First-principles data

formula  symmetry  system  functional  result
half-Heusler TiNiSb  -  Bi<sub>Sb</sub> defect, site fraction 1/8  HSE06 hybrid DFT  mean density of states in a window of roughly ±0.4 eV centred on E<sub>F</sub> 0.636 states/eV per atom
Nb<sub>3</sub>MoS<sub>7</sub>Se  R3m  V<sub>S</sub><sup>0</sup> defect (site 4 of 7), 36-atom simulation cell  r2SCAN+rVV10  mean density of states in a window of roughly ±0.4 eV centred on E<sub>F</sub> 0.493 states/eV per atom
MnTiVSe4  P1  Cd substituting for Ti, 1 in 4  GGA-PBEsol  mean density of states in a window of roughly ±0.4 eV centred on E<sub>F</sub> 0.546 states/eV per atom; DOS spin polarization near E<sub>F</sub> 0.70 %; total spin moment m<sub>s</sub> of the cell 0.175 μB; maximum spin magnetic moment on a single atom 3.794 μB
AgAl  P2<sub>1</sub>/m  Ne<sub>i</sub><sup>0</sup> defect, 32-atom simulation cell  SCAN+rVV10  mean density of states in a window of roughly ±0.4 eV centred on E<sub>F</sub> 0.225 states/eV per atom
Ti3Nb2Al2C3  R-3m  neutral Ti-on-Al antisite, 40-atom cell  GGA-PBEsol  mean density of states in a window of roughly ±0.4 eV centred on E<sub>F</sub> 0.430 states/eV per atom
ZrTiSe<sub>3</sub>Te  Pm  Te<sub>Ti</sub><sup>0</sup> defect (next to 6 Se), 24-atom simulation cell  r2SCAN+SOC  mean density of states in a window of roughly ±0.4 eV centred on E<sub>F</sub> 0.257 states/eV per atom
Hf<sub>2</sub>Fe<sub>3</sub>Al  P6<sub>3</sub>/mmc  Mo<sub>Hf</sub> defect, site fraction 1/12  GGA-PBEsol  mean density of states in a window of roughly ±0.4 eV centred on E<sub>F</sub> 0.708 states/eV per atom; DOS spin polarization near E<sub>F</sub> 8.29 %; total spin moment m<sub>s</sub> of the cell 21.22 μB; maximum spin magnetic moment on a single atom 1.483 μB
HfPdIn  P31m  Pb<sub>In</sub> defect, site fraction 1/9  r2SCAN meta-GGA  mean density of states in a window of roughly ±0.4 eV centred on E<sub>F</sub> 0.451 states/eV per atom